Computed values

| Compound | Case | Functional | Remark | Result |
|---|---|---|---|---|
| aqueous Si(OH)₃-F + NH₃ reaction (Si-F cleavage) | 3 added explicit waters, c(etchant) = 1 mol/L, along the associative path | DLPNO-CCSD(T)/CBS//B3LYP-D4 plus ωB97M-V/SMD solvation | this method missed its lab check | G(reactant complex) − G(separated reactants) at 25 °C 21.1 kJ/mol; ΔG of TS1 for Si-N bond formation at 25 °C with respect to the separate reactants 36.8 kJ/mol; ΔG(INT) vs. separated reactants (adduct, 25 °C) 21.5 kJ/mol; ΔG of TS2 vs. separated reactants (Si–F cleavage, 25 °C) 82.2 kJ/mol; Gibbs free energy of the product complex relative to the separated reactants at 25 °C 77.5 kJ/mol |
| aqueous-phase rupture of the Si–O linkage by the OH⁻ ion in tin silicate modeled as the cluster Si(OH)₃-OSn(OH)₃ | 3 added explicit waters, c(etchant) = 1 mol/L, along the associative path | ωB97M-V/C-PCM//B3LYP-D4 | this method missed its lab check; includes the metal's uptake of water; the metal may hold too few waters; forms with a further bridge, which can be much lower, were left out | G(reactant complex) − G(separated reactants) at 25 °C -100.8 kJ/mol; ΔG(separated reactants → TS1) for Si-O formation with 2 H transfers at 25 °C 1.1 kJ/mol; ΔG(INT) vs. separated reactants (adduct, 25 °C) -52.6 kJ/mol; ΔG of TS2 vs. separated reactants (Si–O cleavage, 25 °C) -48.7 kJ/mol; Gibbs free energy of the product complex relative to the separated reactants at 25 °C -93.8 kJ/mol |
| hydrolytic cleavage of the Si-O bond in aqueous Si(OSiH₃)(CH₃)₂-OSiH₃ (a cluster representing a low-k OSG dielectric) | microsolvated by 3 additional waters, in pure water, associative channel | ωB97M-V/SMD//B3LYP-D4 | this method missed its lab check | G(reactant complex) − G(separated reactants) at 25 °C 24.7 kJ/mol; ΔG of TS1 for Si-O bond formation at 25 °C with respect to the separate reactants 125.3 kJ/mol; Gibbs energy change from the separated reactants to the first intermediate (adduct) at 25 °C 115.7 kJ/mol; free energy of intermediate 2 (an adduct) with respect to the isolated reactants at 25 °C 129.4 kJ/mol; Gibbs free energy of the product complex relative to the separated reactants at 25 °C 34.5 kJ/mol |
| aqueous oxidation of the Si-B bond of SiH2(OH)-BH3⁻ (a cluster model of boron-doped silicon) by HO2⁻ | one-step oxidation, [etchant] = 1 M, 3 extra explicit H2O | r2SCAN-D4/SMD//B3LYP-D4 | this method missed its lab check; continuum solvation is poor at so high a charge | G(reactant complex) − G(separated reactants) at 25 °C 11.3 kJ/mol; Gibbs energy of the transition state relative to the separated reactants (Si-O forms, B-O forms, Si-B breaks, O-O breaks and H transfer, 25 °C) 45.7 kJ/mol; Gibbs free energy of the product complex relative to the separated reactants at 25 °C -466.9 kJ/mol |
| Si–C bond-breaking reaction of Si(OH)₃-CH₂SiH₃ (a cluster modeling SiC or SiCO) with NH₂O⁻ in water | 3 added explicit waters, c(etchant) = 1 mol/L, along the associative path | ωB97M-V/C-PCM//B3LYP-D4 | this method missed its lab check | G(reactant complex) − G(separated reactants) at 25 °C -32.9 kJ/mol; ΔG of TS1 for Si-O bond formation at 25 °C with respect to the separate reactants 19.2 kJ/mol; ΔG(INT) vs. separated reactants (adduct, 25 °C) 6.1 kJ/mol; G(TS2) − ΣG(isolated reactants) for Si–C bond breaking with H transfer at 25 °C 92.0 kJ/mol; Gibbs free energy of the product complex relative to the separated reactants at 25 °C -90.2 kJ/mol |
| aqueous cleavage of the B-O bond of [B(OH)3-OSiH3]⁻ (a cluster model of borosilicate glass) by HF with H3O⁺ | 3 further explicit waters, etchant at 1 mol/L, its parts already together, dissociative path | ωB97M-V/C-PCM//B3LYP-D4 | this method missed its lab check | G(reactant complex) − G(separated reactants) at 25 °C -60.8 kJ/mol; Gibbs energy of the first transition state relative to the separated reactants (B-O breaks, 25 °C) -31.5 kJ/mol; relative Gibbs free energy of the intermediate at 25 °C (bond broken and not replaced, separated reactants = 0) -80.7 kJ/mol; ΔG(TS2, B–F formation + H transfer) vs. separated reactants at 25 °C -43.2 kJ/mol; Gibbs free energy of the product complex relative to the separated reactants at 25 °C -76.6 kJ/mol |
| F⁻-induced Si–Ge bond scission in the SiGe model cluster SiH(SiH₃)₂-GeH₃ in water | 3 added explicit waters, c(etchant) = 1 mol/L, along the associative path | ωB97M-V/SMD//B3LYP-D4 | this method missed its lab check | G(reactant complex) − G(separated reactants) at 25 °C 33.5 kJ/mol; ΔG of TS1 for Si-F bond formation at 25 °C with respect to the separate reactants 55.3 kJ/mol; Gibbs energy change from the separated reactants to the first intermediate (adduct) at 25 °C 49.9 kJ/mol; ΔG(separated reactants → Int2) at 25 °C, with the bond cleaved and a new substituent on the central atom 77.0 kJ/mol; Gibbs free energy of TS3 (Si–O bond formation with H transfer) relative to the separated reactants at 25 °C 93.1 kJ/mol; Gibbs free energy of the product complex relative to the separated reactants at 25 °C -4.8 kJ/mol |
| aqueous cleavage of the Si-N bond of SiCl(OH)2-NHSiH3 (a cluster model of nitride with leftover Cl) by F⁻ | 3 added explicit waters, c(etchant) = 1 mol/L, along the associative path | ωB97M-V/SMD//B3LYP-D4 | this method missed its lab check | G(reactant complex) − G(separated reactants) at 25 °C 11.9 kJ/mol; ΔG of TS1 for Si-F bond formation at 25 °C with respect to the separate reactants 23.6 kJ/mol; ΔG(INT) vs. separated reactants (adduct, 25 °C) -14.7 kJ/mol; G_rel of the second TS (Si–N bond rupture with 2 H transfers, 25 °C, isolated reactants = 0) 73.4 kJ/mol; Gibbs free energy of the product complex relative to the separated reactants at 25 °C -31.8 kJ/mol |
| the aqueous cleavage of the Si-N bond of SiH(OH)2-NHSiH3 (a cluster model of silicon nitride) by HF2⁻ | 3 further explicit waters, etchant at 1 mol/L, associative path | LC-ωPBE-D3(BJ)/SMD//B3LYP-D4 | this method missed its lab check | G(reactant complex) − G(separated reactants) at 25 °C 18.2 kJ/mol; ΔG of TS1 for Si-F bond formation at 25 °C with respect to the separate reactants 50.4 kJ/mol; Gibbs energy change from the separated reactants to the first intermediate (adduct) at 25 °C 34.9 kJ/mol; relative Gibbs energy of TS2 (2 H transfers, 25 °C, separated reactants = 0) 58.3 kJ/mol; free energy of intermediate 2 (an adduct) with respect to the isolated reactants at 25 °C 0.9 kJ/mol; Gibbs free energy of the product complex relative to the separated reactants at 25 °C -16.5 kJ/mol |
| the aqueous cleavage of the Si-H bond of Si(SiH3)2(OH)-H (a cluster model of silicon) by F⁻ | 3 further explicit waters, etchant at 1 mol/L, associative path | DLPNO-CCSD(T)/CBS//B3LYP-D4 plus ωB97M-V/SMD solvation | this method missed its lab check | G(reactant complex) − G(separated reactants) at 25 °C 23.9 kJ/mol; ΔG of TS1 for Si-F bond formation at 25 °C with respect to the separate reactants 50.7 kJ/mol; ΔG(INT) vs. separated reactants (adduct, 25 °C) 39.9 kJ/mol; free-energy change at 25 °C on going from the separated reactants to the second transition state (in which Si–H breaks and 2 H transfers occur) 94.1 kJ/mol; Gibbs free energy of the product complex relative to the separated reactants at 25 °C -40.0 kJ/mol |
| Si–N bond cleavage by HF together with H₃O⁺ in the silicon nitride cluster model Si(OH)F₂-NHSiH₃ in aqueous solution | extra explicit H2O: 3, etchant: 1 mol/L, preassociated, mechanism: associative | ωB97M-V/SMD//B3LYP-D4 | this method missed its lab check | G(reactant complex) − G(separated reactants) at 25 °C 28.1 kJ/mol; ΔG(separated reactants → TS1) for Si-F formation with 2 H transfers at 25 °C 47.1 kJ/mol; Gibbs energy change from the separated reactants to the first intermediate (adduct) at 25 °C 19.9 kJ/mol; free energy of intermediate 2 (an adduct) with respect to the isolated reactants at 25 °C -22.9 kJ/mol; Gibbs free energy of the product complex relative to the separated reactants at 25 °C -52.8 kJ/mol |
| the aqueous cleavage of the Si-N bond of Si(NH2)3-NHSiH3 (a cluster model of silicon nitride) by H2O2 (keeping its O-O bond) | 3 further explicit waters, etchant at 1 mol/L, associative path | ωB97M-V/C-PCM//B3LYP-D4 | this method missed its lab check | G(reactant complex) − G(separated reactants) at 25 °C 22.3 kJ/mol; ΔG of TS1 for Si-O bond formation at 25 °C with respect to the separate reactants 62.3 kJ/mol; Gibbs energy change from the separated reactants to the first intermediate (adduct) at 25 °C 3.6 kJ/mol; free energy of the hydrogen-transfer transition state TS2 with respect to the isolated reactants at 25 °C 48.8 kJ/mol; free energy of intermediate 2 (an adduct) with respect to the isolated reactants at 25 °C 40.8 kJ/mol; ΔG(separated reactants → Si-N cleavage TS3) at 25 °C 46.1 kJ/mol |
| HF-induced splitting of Si(OSiH₃)₃-OH (SiO₂ model cluster) at its Si–O bond under aqueous conditions | 3 added explicit waters, c(etchant) = 1 mol/L, along the associative path | PBE0-D3(BJ)/SMD//B3LYP-D4 | this method missed its lab check | G(reactant complex) − G(separated reactants) at 25 °C 19.4 kJ/mol; ΔG(separated reactants → TS1) for Si-F formation with 2 H transfers at 25 °C 63.7 kJ/mol; Gibbs energy change from the separated reactants to the first intermediate (adduct) at 25 °C 53.2 kJ/mol; relative Gibbs energy of TS2 (2 H transfers, 25 °C, separated reactants = 0) 56.8 kJ/mol; free energy of intermediate 2 (an adduct) with respect to the isolated reactants at 25 °C 33.7 kJ/mol; ΔG(separated reactants → Si-O cleavage TS3) at 25 °C 47.1 kJ/mol |
| hydrolytic cleavage of the gallium–phosphorus bond of the GaP model compound Ga(OH)₂(H₂O)-PH₂ by H₃O⁺ in aqueous acid | 1 further explicit water, etchant at 1 mol/L, hydrolysis | PBE0-D3(BJ)/SMD//B3LYP-D4 | this method missed its lab check; includes the metal's uptake of water; the metal may hold too few waters; with so few waters the separated reactants lie too high, so the etchant seems too reactive | G(reactant complex) − G(separated reactants) at 25 °C -26.7 kJ/mol; free energy of activation for step 1 (hydrogen transfer) relative to the separate reactants at 25 °C 26.7 kJ/mol; Gibbs energy of the reaction intermediate referenced to the infinitely separated reactants (bond still intact, nothing newly coordinated to the metal except water, 25 °C) -12.9 kJ/mol; Gibbs free energy of the product complex relative to the separated reactants at 25 °C -4.7 kJ/mol |
| aqueous cleavage of the Si-O bond of Si(OH)3-OSiH3 (a cluster model of SiO2) by water (helped by NH4⁺) | 3 added explicit waters, c(etchant) = 1 mol/L, along the associative path | LC-ωPBE-D3(BJ)/SMD//B3LYP-D4 | this method missed its lab check | G(reactant complex) − G(separated reactants) at 25 °C 21.7 kJ/mol; Gibbs energy change from the separated reactants to the first intermediate (adduct) at 25 °C 84.4 kJ/mol; free energy of intermediate 2 (an adduct) with respect to the isolated reactants at 25 °C 83.0 kJ/mol; Gibbs free energy of the product complex relative to the separated reactants at 25 °C 38.3 kJ/mol |
| aqueous-phase reaction of Si(OH)₃-OH with F⁻ that breaks the Si–O bond | 3 added explicit waters, c(etchant) = 1 mol/L, along the associative path | ωB97M-V/SMD//B3LYP-D4 | this method missed its lab check | G(reactant complex) − G(separated reactants) at 25 °C 11.5 kJ/mol; ΔG of TS1 for Si-F bond formation at 25 °C with respect to the separate reactants 35.4 kJ/mol; ΔG(INT) vs. separated reactants (adduct, 25 °C) 28.5 kJ/mol; G_rel of the second TS (Si–O bond rupture with 2 H transfers, 25 °C, isolated reactants = 0) 75.6 kJ/mol; Gibbs free energy of the product complex relative to the separated reactants at 25 °C 24.7 kJ/mol |
| Ge–Ge bond scission by HF₂⁻ in water for the germanium model cluster GeHF₂–GeH₃ | 3 added explicit waters, c(etchant) = 1 mol/L, along the associative path | ωB97M-V/SMD//B3LYP-D4 | this method missed its lab check | G(reactant complex) − G(separated reactants) at 25 °C 19.8 kJ/mol; Gibbs energy change from the separated reactants to the first intermediate (adduct) at 25 °C 11.3 kJ/mol; free energy of intermediate 2 (an adduct) with respect to the isolated reactants at 25 °C 60.6 kJ/mol; Gibbs energy of the third transition state relative to the separated reactants (Ge-Ge breaks, 25 °C) 133.7 kJ/mol; free energy of the third intermediate, with the bond cleaved and a new group attached to the centre, with respect to the isolated reactants at 25 °C 107.6 kJ/mol; ΔG(TS4) vs. separated reactants (2 H transfers, 25 °C) 114.9 kJ/mol |
| breaking of the Mo–O bond in the MoO₃ model compound MoO₂(OH)-OMoO₂OH by the HO₂⁻ ion (its O–O bond remaining unbroken) under aqueous conditions | extra explicit waters: 3, etchant: 1 M, path: new group binds to the metal first | PBE0-D3(BJ)/SMD//B3LYP-D4 | this method missed its lab check; includes the metal's uptake of water; the metal may hold too few waters; forms with a further bridge, which can be much lower, were left out | G(reactant complex) − G(separated reactants) at 25 °C -99.1 kJ/mol; ΔG(INT1) at 25 °C relative to separated reactants (scissile bond intact, incoming non-water ligand coordinated to the metal) -81.2 kJ/mol; free energy of the hydrogen-transfer transition state TS2 with respect to the isolated reactants at 25 °C -69.5 kJ/mol; second-intermediate free energy referenced to the free reactants (bond not yet broken, entering group other than water bonded to the metal, 25 °C) -117.2 kJ/mol; Gibbs free energy of the product complex relative to the separated reactants at 25 °C -89.9 kJ/mol |
| attack of aqueous OH⁻ on SiGe beneath its native oxide (modeled by the Ge(OSiH₃)₂(SiH₃)-SiH₃ cluster) with rupture of the Ge–Si bond | 3 added explicit waters, c(etchant) = 1 mol/L, along the associative path | ωB97M-V/C-PCM//B3LYP-D4 | this method missed its lab check | G(reactant complex) − G(separated reactants) at 25 °C 26.9 kJ/mol; ΔG‡(TS1) vs. separated reactants (Ge–O formation + H transfer, 25 °C) 28.2 kJ/mol; Gibbs energy change from the separated reactants to the first intermediate (adduct) at 25 °C -8.8 kJ/mol; ΔG(separated reactants → Int2) at 25 °C, with the bond cleaved and a new substituent on the central atom 62.7 kJ/mol; Gibbs free energy of TS3 (H transfer) relative to the separated reactants at 25 °C 65.3 kJ/mol; Gibbs free energy of the product complex relative to the separated reactants at 25 °C -23.9 kJ/mol |
| the aqueous cleavage of the Al-O bond of AlF2(H2O)-OAl(OH)2(H2O) (a cluster model of Al2O3) by acid hydrolysis with H3O⁺ | 3 further explicit waters, etchant at 1 mol/L, hydrolysis | ωB97M-V/C-PCM//B3LYP-D4 | this method missed its lab check; includes the metal's uptake of water; the metal may hold too few waters; forms with a further bridge, which can be much lower, were left out | G(reactant complex) − G(separated reactants) at 25 °C -45.4 kJ/mol; ΔG(separated reactants → TS) at 25 °C for Al–O rupture 15.3 kJ/mol; Gibbs free energy of the product complex relative to the separated reactants at 25 °C -17.1 kJ/mol |
| the aqueous cleavage of the In-As bond of In(OH)2(H2O)-AsH2 (a cluster model of InAs) by acetic acid | 3 further explicit waters, etchant at 1 mol/L, a path on which the metal first binds the new group | r2SCAN-D4/SMD//B3LYP-D4 | this method missed its lab check; includes the metal's uptake of water; the metal may hold too few waters | G(reactant complex) − G(separated reactants) at 25 °C -26.8 kJ/mol; ΔG of TS1 for In-O bond formation at 25 °C with respect to the separate reactants -14.1 kJ/mol; ΔG(INT1) at 25 °C relative to separated reactants (scissile bond intact, incoming non-water ligand coordinated to the metal) -43.4 kJ/mol; ΔG(TS2, In–O formation + H transfer) vs. separated reactants at 25 °C 42.0 kJ/mol; second-intermediate free energy referenced to the free reactants (bond not yet broken, entering group other than water bonded to the metal, 25 °C) -5.7 kJ/mol; ΔG(separated reactants → In-O cleavage TS3) at 25 °C 34.7 kJ/mol |
| aqueous cleavage of the Ge-Ge bond of Ge(OH)2-Ge on an edge of a ten-atom cage cut from germanium and capped with H, as on a (100) face (a cluster model of germanium) by HF | 3 added explicit waters, c(etchant) = 1 mol/L, along the associative path | ωB97M-V/C-PCM//B3LYP-D4 | this method missed its lab check | G(reactant complex) − G(separated reactants) at 25 °C 13.9 kJ/mol; ΔG(separated reactants → TS1) for Ge-F formation with 2 H transfers at 25 °C 73.5 kJ/mol; Gibbs energy change from the separated reactants to the first intermediate (adduct) at 25 °C 74.2 kJ/mol; free energy of the second transition state (Ge–Ge bond breaking) with respect to the isolated reactants at 25 °C 126.3 kJ/mol; ΔG(separated reactants → Int2) at 25 °C, with the bond cleaved and a new substituent on the central atom 119.3 kJ/mol; free energy of the third intermediate, with the bond cleaved and a new group attached to the centre, with respect to the isolated reactants at 25 °C 127.9 kJ/mol |
| aqueous cleavage of the Si-O bond of Si-OH at a corner of the cage Si4O6, whose other corners bear H (a cluster model of SiO2) by HF with H3O⁺ | extra explicit H2O: 3, etchant: 1 mol/L, preassociated, mechanism: associative | PBE0-D3(BJ)/SMD//B3LYP-D4 | this method missed its lab check | G(reactant complex) − G(separated reactants) at 25 °C 28.3 kJ/mol; ΔG of TS1 for Si-F bond formation at 25 °C with respect to the separate reactants 51.8 kJ/mol; Gibbs energy change from the separated reactants to the first intermediate (adduct) at 25 °C 40.9 kJ/mol; free energy of intermediate 2 (an adduct) with respect to the isolated reactants at 25 °C 29.3 kJ/mol; ΔG(separated reactants → Si-O cleavage TS3) at 25 °C 39.6 kJ/mol; Gibbs free energy of the product complex relative to the separated reactants at 25 °C 23.3 kJ/mol |
| Si–N bond-breaking reaction of Si(NHSiH₃)₂(OH)-NHSiH₃ (a cluster representing silicon nitride) with HF and acetic acid in water | extra explicit H2O: 3, etchant: 1 mol/L, preassociated, mechanism: associative | ωB97M-V/SMD//B3LYP-D4 | this method missed its lab check | G(reactant complex) − G(separated reactants) at 25 °C 22.8 kJ/mol; ΔG of TS1 for Si-F bond formation at 25 °C with respect to the separate reactants 32.2 kJ/mol; ΔG(INT) vs. separated reactants (adduct, 25 °C) -11.3 kJ/mol; ΔG of TS2 vs. separated reactants (Si–N cleavage, 25 °C) -9.5 kJ/mol; Gibbs free energy of the product complex relative to the separated reactants at 25 °C -27.3 kJ/mol |
| aqueous cleavage of the Ge-Ge bond of Ge(OGeH3)3-GeH3 (a cluster model of germanium under its native oxide) by OH⁻ | 3 added explicit waters, c(etchant) = 1 mol/L, along the associative path | ωB97M-V/SMD//B3LYP-D4 | this method missed its lab check | G(reactant complex) − G(separated reactants) at 25 °C 29.1 kJ/mol; ΔG of TS1 for Ge-O bond formation at 25 °C with respect to the separate reactants 47.7 kJ/mol; Gibbs energy change from the separated reactants to the first intermediate (adduct) at 25 °C 16.3 kJ/mol; free energy of the second transition state (Ge–Ge bond breaking) with respect to the isolated reactants at 25 °C 71.4 kJ/mol; ΔG(separated reactants → Int2) at 25 °C, with the bond cleaved and a new substituent on the central atom 55.3 kJ/mol; Gibbs free energy of TS3 (H transfer) relative to the separated reactants at 25 °C 75.0 kJ/mol |
| aqueous cleavage of the Si-N bond of Si(OH)2-NH in the ring Si(OH)2NH(SiH2NH)2 (a cluster model of silicon nitride) by F⁻ | 3 added explicit waters, c(etchant) = 1 mol/L, along the associative path | ωB97M-V/C-PCM//B3LYP-D4 | this method missed its lab check | G(reactant complex) − G(separated reactants) at 25 °C 18.4 kJ/mol; ΔG of TS1 for Si-F bond formation at 25 °C with respect to the separate reactants 46.3 kJ/mol; Gibbs energy change from the separated reactants to the first intermediate (adduct) at 25 °C 38.8 kJ/mol; free energy of the hydrogen-transfer transition state TS2 with respect to the isolated reactants at 25 °C 63.7 kJ/mol; free energy of intermediate 2 (an adduct) with respect to the isolated reactants at 25 °C 61.9 kJ/mol; Gibbs free energy of the product complex relative to the separated reactants at 25 °C -11.1 kJ/mol |
| Si–N bond-breaking reaction of SiF₃-N(SiH₃)₂ (a cluster representing silicon nitride) with HF and acetic acid in water | extra explicit H2O: 3, etchant: 1 mol/L, preassociated, mechanism: associative | LC-ωPBE-D3(BJ)/SMD//B3LYP-D4 | this method missed its lab check | G(reactant complex) − G(separated reactants) at 25 °C 30.0 kJ/mol; ΔG‡(TS1) vs. separated reactants (Si–F formation + H transfer, 25 °C) 29.7 kJ/mol; Gibbs energy change from the separated reactants to the first intermediate (adduct) at 25 °C -4.7 kJ/mol; free energy of the hydrogen-transfer transition state TS2 with respect to the isolated reactants at 25 °C 21.6 kJ/mol; free energy of intermediate 2 (an adduct) with respect to the isolated reactants at 25 °C 3.0 kJ/mol; Gibbs free energy of TS3 (Si-O bond formation) relative to the separated reactants at 25 °C 13.6 kJ/mol |
| the aqueous oxidation of the Si-Ge bond of SiH2(GeH3)-GeH3 (a cluster model of SiGe) by H2O2 | 3 further explicit waters, etchant at 1 mol/L, multistep oxidation | LC-ωPBE-D3(BJ)/SMD//B3LYP-D4 | this method missed its lab check | G(reactant complex) − G(separated reactants) at 25 °C 29.2 kJ/mol; ΔG(INT) vs. separated reactants (adduct, 25 °C) 108.2 kJ/mol; Gibbs free energy of TS2 (Ge–O bond formation, Si–Ge and O–O bond cleavage, H transfer) relative to the separated reactants at 25 °C 145.4 kJ/mol; Gibbs free energy of the product complex relative to the separated reactants at 25 °C -387.3 kJ/mol |
| aqueous Ge-H bond breaking on germanium (Ge(GeH₃)(OH)₂-H cluster) with HF as the etching species | 3 added explicit waters, c(etchant) = 1 mol/L, along the associative path | PBE0-D3(BJ)/SMD//B3LYP-D4 | this method missed its lab check | G(reactant complex) − G(separated reactants) at 25 °C 14.8 kJ/mol; ΔG(INT) vs. separated reactants (adduct, 25 °C) 61.8 kJ/mol; Gibbs energy change from the separated reactants to transition state 2 (Ge–H bond scission accompanied by hydrogen transfer) at 25 °C 110.5 kJ/mol; Gibbs free energy of the product complex relative to the separated reactants at 25 °C -8.3 kJ/mol |
| aqueous cleavage of the Si-C bond of Si(OH)3-CH2NH2 (a cluster model of a low-k film, as made or after a plasma) by HF | 3 added explicit waters, c(etchant) = 1 mol/L, along the associative path | LC-ωPBE-D3(BJ)/SMD//B3LYP-D4 | this method missed its lab check | G(reactant complex) − G(separated reactants) at 25 °C -37.0 kJ/mol; ΔG of TS1 for Si-F bond formation at 25 °C with respect to the separate reactants -6.5 kJ/mol; ΔG(INT) vs. separated reactants (adduct, 25 °C) -25.2 kJ/mol; G(TS2) − ΣG(isolated reactants) for Si–C bond breaking with H transfer at 25 °C 88.7 kJ/mol; Gibbs free energy of the product complex relative to the separated reactants at 25 °C -124.8 kJ/mol |
| Cl⁻-induced Mo–O bond scission in the MoO₃ model cluster MoO₂(OH)-OMoO₂OH in water | extra explicit waters: 3, etchant: 1 M, path: new group binds to the metal first | ωB97M-V/C-PCM//B3LYP-D4 | this method missed its lab check; includes the metal's uptake of water; the metal may hold too few waters; forms with a further bridge, which can be much lower, were left out | G(reactant complex) − G(separated reactants) at 25 °C -13.8 kJ/mol; ΔG of TS1 for Mo-Cl bond formation at 25 °C with respect to the separate reactants 18.9 kJ/mol; Gibbs energy with respect to the infinitely separated reactants of the intermediate with the bond intact and a new group other than water coordinated to the metal at 25 °C -6.3 kJ/mol; Gibbs free energy of the product complex relative to the separated reactants at 25 °C -2.0 kJ/mol |
| the aqueous cleavage of the Zr-N bond of ZrF3-NHZr(OH)3 (a cluster model of the oxidised surface of a nitride of Zr) by HCl | 3 further explicit waters, etchant at 1 mol/L, its parts already together, a path on which the metal first binds the new group | ωB97M-V/C-PCM//B3LYP-D4 | this method missed its lab check; includes the metal's uptake of water; the metal may hold too few waters; forms with a further bridge, which can be much lower, were left out | G(reactant complex) − G(separated reactants) at 25 °C -205.2 kJ/mol; ΔG of TS1 for Zr-Cl bond formation at 25 °C with respect to the separate reactants -173.0 kJ/mol; Gibbs energy with respect to the infinitely separated reactants of the intermediate with the bond intact and a new group other than water coordinated to the metal at 25 °C -251.5 kJ/mol; ΔG of TS2 vs. separated reactants (Zr–N cleavage, 25 °C) -176.2 kJ/mol; Gibbs free energy of the product complex relative to the separated reactants at 25 °C -277.5 kJ/mol |